Computed values

Ta3Cu in P4/mmm was studied in hybrid DFT (HSE06), where its volume equals 16.6 Å³ per atom.

trigonal Mg$_{3}$Hg$_{3}$S$_{4}$Te$_{2}$ in P3m1 was studied in DFT (r2SCAN), where its formation energy equals -0.73 eV per atom.

Within HSEsol, tetragonal Ti$_{3}$RuPd$_{4}$ in P4/mmm is found to have a density of states within about 0.2 eV of the Fermi level of 0.351 states/eV per atom.

Within MEAM (force field), L10 CoPt in P4/mmm (+2.4% uniaxial strain along [110]) is found to have an energy relative to the unstrained cell of 3.512 meV/atom and a uniaxial stress, positive in tension of 3.556 GPa.

Within DFT (r2SCAN), tetragonal TaRu$_{5}$Si$_{4}$ in P4/mmm (-1.5% biaxial strain in the (110) plane) (remark: doubtful) is found to have an energy relative to the unstrained cell of 7.460 meV/atom.

tetragonal SrCa$_{2}$LaRh in P4/mmm was studied in vdW-DF, where its calculated band gap equals 0.00 eV.

LaNiIn3 in I-4m2 was studied in DFT (LDA), where its volume equals 22.4 Å³ per atom.

triclinic Zn$_{2}$TeS in P1 was studied in r2SCAN+D3(BJ), where its volume equals 24.4 Å³ per atom.

Within LDA (VWN), rhombohedral KAsTe$_{2}$ in R3m is found to have a calculated band gap of 0.63 eV.

Within MACE-MPA-0 (machine-learned potential), monoclinic La$_{3}$YIn$_{4}$S$_{12}$ in Pm is found to have a volume of 23.5 Å³ per atom.

Within evGW0@r2SCAN, rhombohedral InGa$_{2}$BP$_{4}$ in R3m (+1% biaxial strain in the (0001) plane, other dimensions held) is found to have a calculated smallest direct gap of 0.925 eV.

Within B1WC, PtS-type PtO is found to have a calculated band gap of 0.74 eV. Experimentally, PtO (phase not stated) has a band gap of 1.3 eV (anodic passive film on the metal).

tetragonal MoPdNi$_{2}$Ge$_{2}$ in P4mm was studied in DFT (r2SCAN), where its formation energy equals -0.22 eV per atom.

rhombohedral CdAl$_{4}$P$_{4}$Te in R3m (+2% uniaxial strain along [11-20]) was studied in DFT (r2SCAN) (remark: without LO-TO splitting), where its highest zone-center phonon equals 450 cm⁻¹.

Within SevenNet-0 (machine-learned potential), tetragonal InAlN$_{2}$ in I$\bar{4}$2d (-1.5% uniaxial strain along [001]) is found to have a volume of 13.0 Å³ per atom.

cubic Ba$_{4}$Zr$_{3}$PbO$_{12}$ in Im$\bar{3}$m was studied in hybrid DFT (HSE06), where its calculated smallest direct gap equals 4.036 eV.

Within SCAN+rVV10, rhombohedral Ga$_{3}$B$_{2}$NAs$_{4}$ in R3m is found to have a density of states within about 0.2 eV of the Fermi level of 0.059 states/eV per atom.

Nb4VCrMn6 in I4/mmm was studied in hybrid DFT (HSE06), where its density of states within about 0.4 eV of the Fermi level equals 0.388 states/eV per atom and its highest zone-centre vibration of the computed cell equals 330.4 cm⁻¹.

Sr2PbO4-type Cd$_{2}$SnO$_{4}$ was studied in DFT (LDA) (remark: doubtful: it includes the strain energy of another functional's geometry), where its formation energy equals -1.64 eV per atom.

hexagonal NbRuSi in P$\bar{6}$m2 (+2% biaxial strain in the (10-10) plane) was studied in PET-OMat-S (machine-learned potential), where its lowest optical phonon at the zone centre (negative if imaginary) equals 113.0 cm⁻¹.

ZrTeHI in R3m was studied in HSE06+D3, where its volume equals 22.8 Å³ per atom.

Within PBEsol+DMFT, Co2Ni3Cu in P4/mmm is found to have a calculated band gap of 0.00 eV.

Within DFT (r2SCAN), rhombohedral HgCd$_{6}$SeTe$_{6}$ in R3m is found to have a formation energy of -0.52 eV per atom.

tetragonal V$_{3}$MoCu$_{4}$Al$_{4}$ in I4mm was studied in vdW-DF-cx (remark: doubtful: it includes the strain energy of another functional's geometry), where its formation energy equals -0.17 eV per atom.